Simulation summary

| Crystal | Case | Theory | Remark | Adsorption energy before reaction (negative if bound) [eV] | Reaction energy (from the separated reactants to the separated products) [eV] | Reaction energy (from the separated reactants to the adsorbed products, before desorption) [eV] | Desorption energy of the gaseous product [eV] |
|---|---|---|---|---|---|---|---|
| (101) surface of α-cristobalite SiO₂ with 4.9 Q³ silanols per nm² | reaction O-H* + BH3 → O-BH2* + H2 (first ligand exchange), simulation cell of area 1.63 nm² | HSE06-D3(BJ)//r²SCAN+rVV10 | not checked against measurements | -0.96 | -1.30 | -1.39 | 0.09 |